Within r2SCAN + spin-orbit coupling, arsenopyrite-type FeAsTe is found to have a r²SCAN energy gap with spin-orbit interaction of 0.92 eV. Within r2SCAN + spin-orbit coupling, C₁₆H₁₀N₂O₃ [P-1] is found to have a r²SCAN energy gap with spin-orbit interaction of 3.27 eV. Within r2SCAN + spin-orbit coupling, Rb4Ca3Cl10 [I4/mmm] is found to have a r²SCAN energy gap with spin-orbit interaction of 5.74 eV. Within r2SCAN + spin-orbit coupling, Ba2Sr2CaTi5O15 [Pm] is found to have a r²SCAN energy gap with spin-orbit interaction of 2.34 eV. RbHgRhF₆ [P312] was studied in r2SCAN + spin-orbit coupling, where its r²SCAN energy gap with spin-orbit interaction equals 1.87 eV. Tl2HfCl4F2 [C2/m] was studied in r2SCAN + spin-orbit coupling, where its r²SCAN energy gap with spin-orbit interaction equals 4.19 eV. Sr2AlNbO6 [Fm-3m] was studied in r2SCAN + spin-orbit coupling, where its r²SCAN energy gap with spin-orbit interaction equals 3.46 eV. Within r2SCAN + spin-orbit coupling, CuGaZrTe₃ [P2₁/m] is found to have a r²SCAN energy gap with spin-orbit interaction of 0.00 eV.